Calculated properties

1. GaAs–GaP alloy (40% GaP) doped with Be to 10^17.9 cm⁻³ and grown at 600 °C at anion share 0.7: our DFT code (r2SCAN) (remark: an upper limit) log10 of the compensating charge per cm³ 12
2. HfO2: polar orthorhombic HfO2 with 1 C and 3 Si added, and 3 Hf removed, structure 4a3e69: our DFT code (PBEsol) energy from the start 1.33 eV
3. GaP–GaAs alloy (33% GaAs) doped with Be to 10^17.5 cm⁻³ and grown at 1000 °C at anion share 0.5: HSE (33% exact exchange) defect energies in mass action log10 of the holes per cm³ 17.45, log10 of the compensating charge per cm³ 12.38, log10 of the solubility per cm³ 19.76, supersaturation -1.10 eV
4. EuBaF₄ (R3̄m): DFT (r2SCAN) elongation of the equilibrium shape 1.13, flatness of the equilibrium shape 1, share of the equilibrium shape on its main form of face 80 %, mean surface energy of the equilibrium shape 0.36 J/m², formation energy of a 5 nm particle -4.065 eV per atom, sphericity of the equilibrium shape 0.84
5. CuSe₃Br (Pmna), (010) slab: r2SCAN+rVV10 semilocal ionisation energy 5.33 eV, semilocal electron affinity 4.25 eV
6. kyanite-type Al₂GeO₅: DFT (r2SCAN) density 4.43 g/cm³, energy above competing phases -12 meV/atom, cohesive energy 5.92 eV/atom
7. BaIn2As2 (P63/mmc): hybrid DFT (HSE06) calculated least direct gap 0.08 eV
8. Ca₂O₂Cl₂ (C2/m): hybrid DFT (HSE06) calculated least direct gap 5.83 eV
9. RhTcNb₂As₂ (Pmn2₁): DFT (r2SCAN) density 9.57 g/cm³, cohesive energy 5.61 eV/atom, states at Fermi level 0.277 per eV per atom
10. SnPd₂Mg (P6₃/mmc): DFT (r2SCAN) density 8.12 g/cm³, energy above competing phases 83 meV/atom, cohesive energy 3.88 eV/atom, states at Fermi level 0.41 per eV per atom
11. CrOCl₂ (Immm): r2SCAN+U+rVV10 density 3.25 g/cm³, energy above competing phases 111 meV/atom, states at Fermi level 0.15 per eV per atom
12. magnesium-doped CuScO₂ with a dopant concentration of 10^19.6 cm⁻³, annealed at 550 °C after growth at 1100 °C, an anion share of 1, a copper share of 0.5 and a hydrogen partial pressure of 10^−0.5 bar: VASP (PBEsol with hybrid band edges) (remark: hydrogen from H2 or its compound with the anion, whichever gives it the lower chemical potential) acceptor level 0.256 eV
13. GaYGeO₅ (Pbam): DFT (r2SCAN) formation energy -2.60 eV per atom
14. AuLaSb₂ (P4/nmm), (111) slab: r2SCAN+rVV10 surface energy 0.92 J/m²
15. TiBaF₆ (R3̄m): DFT (r2SCAN) net magnetic moment 0.00 μB per atom
16. KGeI₃ (R3c): r2SCAN+rVV10 volume 40.7 Å³ per atom